Calculated properties

Compound	Space group	Case	Theory	Result
C2 Zr3	P6$_3$/mmc	at 2 GPa	GGA-PBEsol	change in volume -1.452 %
ZrMoTe4	-	sheet	r²SCAN	work function 4.90 eV
MnBi2Se4	-	sheet	r²SCAN	electron affinity 4.58 eV
Ga1 N2 Sc1	P4/mmm	-	GGA-PBE	density 5.470 g/cm³; mean distance to the nearest neighbour 2.207 Å; lattice constant a 3.121 Å; lattice constant c 4.448 Å; mean distance from the Ga site to its 6 nearest neighbours 2.212 Å